First-principles data

dinickel germanide (P6₃/mmc, hexagonal), molybdenum-on-germanium substitution, 1 in 12 by HSE06 => electronic DOS in a window of about ±0.4 eV centered on the Fermi energy 0.381 states/eV per atom